{"compound": "Mg3ZnSe2S2", "space_group": "P4/mmm, No. 123", "method": "SCAN", "remark": "doubtful", "density of states within about 0.4 eV of the Fermi level [states/eV per atom]": 0.023}